First-principles data

crystal & functional & remark & result \\
\hline
Ag3Sn(021) (Pmmn)/CuAl(10-1) (C2/m) & r²SCAN+rVV10 & - & work per unit area to separate the interface into two free surfaces 1.89 J/m²; closest atomic contact across the interface 2.50 angstrom; work function difference (Ag3Sn minus CuAl) -0.09 eV \\
ZrSiS(001) (P4/nmm)/Nb3B4(001) (Immm) & r²SCAN+rVV10 & - & work per unit area to separate the interface into two free surfaces 2.38 J/m²; closest atomic contact across the interface 2.38 angstrom; work function difference (ZrSiS minus Nb3B4) 0.74 eV \\
crystalline Ti3ZrN4/amorphous HfSiO4 stack, interfacial oxygen 4.5 nm⁻² & r²SCAN with HSE06 band edges & a learned potential made the glass; doubtful & p-type barrier height 3.791 eV \\
Au3Cu on CdS(000-1) & r²SCAN with HSE06 band edges & this method failed its lab check & n-type barrier height 0.45 eV; p-type barrier height 1.72 eV \\
bilayer CuC2S2O6F6 & r²SCAN+rVV10 & - & energy per unit area required to separate the layers 0.17 J/m²; interfacial shear stiffness 12.3 GPa/nm; van der Waals gap (nucleus to nucleus) 2.380 angstrom \\
RuO2 on GaN(000-1) & r²SCAN with HSE06 band edges & this method failed its lab check & n-type barrier height 1.79 eV; p-type barrier height 1.36 eV \\
Au(111)–YOF(0001) (rhombohedral oxyfluoride structure) interface & r²SCAN+rVV10 & this method failed a lab check: a work of adhesion's change between two substrates & reversible work per unit area to separate the interface into two free surfaces 0.46 J/m²; work of adhesion Wad (at most 2γ_metal) 0.46 J/m²; wetting angle 129 deg \\
HfRu(111) (Pm-3m)/TiS2(0001) (P-3m1) Schottky contact & r²SCAN+rVV10 with HSE06 band edges & this method failed a lab check: a barrier's change between two metals on one substrate & n-type barrier height 0.26 eV; p-type barrier height 0.36 eV \\
Co(111) (Fm-3m)/SrAgP(0001) (P63/mmc) & r²SCAN+rVV10 & - & closest atomic contact across the interface 2.24 angstrom; interfacial dipole energy 0.59 eV \\
SnTe(100) (Fm-3m)/Y2Ge2O7(001) (P43212) & r²SCAN+rVV10 & - & closest atomic contact across the interface 2.23 angstrom \\
Te(10-10) (P3121)/LaAlO3(11-20) (R-3c) heterostructure & r²SCAN+rVV10 with HSE06 band edges & - & valence-band edge of Te above that of LaAlO3 2.65 eV; conduction-band edge of Te above that of LaAlO3 -2.18 eV \\
Cmcm CaAg(010) on I222 Ag2BaSnSe4(010) & r²SCAN+rVV10 & - & closest atomic contact across the interface 2.79 angstrom; interfacial dipole energy -1.63 eV \\
V3Sc/amorphous Al2O3 stack & DFT (r2SCAN) & a learned potential made the glass & separated-electrode WF 3.109 eV; work per unit area to separate the interface without relaxation 3.672 J/m² \\
P3112 V6C5(0001) on R-3 MnTiO3(0001) & r²SCAN+rVV10 & this method failed a lab check: work of separation & work per unit area to separate the interface into two free surfaces 1.24 J/m² \\
La2Zr2O7(110) (Fd-3m)/GaP(110) (F-43m) & r²SCAN+rVV10 & - & work per unit area to separate the interface into two free surfaces 0.89 J/m²; closest atomic contact across the interface 1.92 angstrom; interfacial dipole energy -1.74 eV \\
I41/a BaMoO4(001) on Fd-3m Ge(100) & r²SCAN+rVV10 & - & work per unit area to separate the interface into two free surfaces 0.67 J/m²; closest atomic contact across the interface 1.99 angstrom; interfacial dipole energy -1.34 eV \\
TaV/amorphous SiO2 stack & DFT (r2SCAN) & a learned potential made the glass & effective gate work function φm,eff 4.152 eV; separated-electrode WF 3.930 eV; work per unit area to separate the interface without relaxation 2.381 J/m² \\
Ti2AlC(0001) (P63/mmc)/HoTe(100) (Fm-3m) & r²SCAN+rVV10 & - & work per unit area to separate the interface into two free surfaces 2.37 J/m²; closest atomic contact across the interface 2.74 angstrom; work function difference (Ti2AlC minus HoTe) 1.49 eV \\
Mo2B(211) (I4/mcm)/SrZrO3(100) (Pm-3m) Schottky contact & r²SCAN+rVV10 with HSE06 band edges & this method failed a lab check: a barrier's change between two metals on one substrate & n-type barrier height 1.47 eV; p-type barrier height 3.37 eV \\
crystalline NbYC2/amorphous HfO2 stack & DFT (r2SCAN) & a learned potential made the glass & separated-electrode WF 4.014 eV; work per unit area to separate the interface without relaxation 3.047 J/m² \\
Zr2Si(101) (I4/mcm)/CdP2(100) (Pna21) & r²SCAN+rVV10 & - & closest atomic contact across the interface 2.52 angstrom; interfacial dipole energy -0.48 eV \\
Fm-3m ScS(100) on Cc Cu2SiS3(010) & r²SCAN+rVV10 & - & closest atomic contact across the interface 2.55 angstrom; interfacial dipole energy -2.09 eV \\
amorphous Al0.7Ge0.3O1.65 on 4H-SiC & r²SCAN with hybrid band edges & a learned potential made the glass & valence-band edge of 4H-SiC above that of Al0.7Ge0.3O1.65 2.755 eV \\
ZnTe(110) (F-43m)/ZnSnSb2(110) (I-42d) heterostructure & r²SCAN+rVV10 with dielectric-dependent hybrid r²SCAN band edges & not checked against measurements & valence-band edge of ZnTe above that of ZnSnSb2 -0.87 eV; conduction-band edge of ZnTe above that of ZnSnSb2 1.11 eV \\